Simulation summary

HSE06 hybrid DFT run on (1 1 0)-oriented intermetallic W₄Mo₃ surface [C2/m], 8.6 Å thick film finished: calculated band gap = 0.00 eV
HSE06 hybrid DFT run on (1 1 0)-oriented CsCl-type LaTl surface [Pm3̄m], 11.1 Å thick film finished: calculated band gap = 0.00 eV
HSE06+D3(BJ) run on ordered Hf₀.₅Zr₁.₅SnS₂Se₄ [Cm] finished: calculated band gap = 1.01 eV
HSE06 hybrid DFT run on intermetallic MnRh₂Al₃ [P4/mmm] finished: calculated band gap = 0.00 eV